Calculated properties

crystal; symmetry; functional; result
Ti4PdAl; P4/mmm; DFT-r2SCAN; "elastic stiffness C11 199 GPa; elastic stiffness C12 97.9 GPa; elastic stiffness C13 119 GPa; elastic stiffness C33 150 GPa; elastic stiffness C44 98.5 GPa; elastic stiffness C66 78.4 GPa"
Cs2AgCl7; I4/mmm; r2SCAN+rVV10; "elastic stiffness C11 28.9 GPa; elastic stiffness C12 23.5 GPa; elastic stiffness C13 4.4 GPa; elastic stiffness C33 46.8 GPa; elastic stiffness C44 5.4 GPa; elastic stiffness C66 16.5 GPa"
C10H14O5; P-1, No. 2; r2SCAN+rVV10; "elastic stiffness C24 2.6 GPa; elastic stiffness C25 -2.0 GPa; elastic stiffness C26 2.0 GPa; elastic stiffness C34 1.3 GPa; elastic stiffness C35 -1.4 GPa; elastic stiffness C36 -0.8 GPa"
H9 N2 O4 P1; P21/c, No. 14; r2SCAN+rVV10; elastic stiffness C46 -1.1 GPa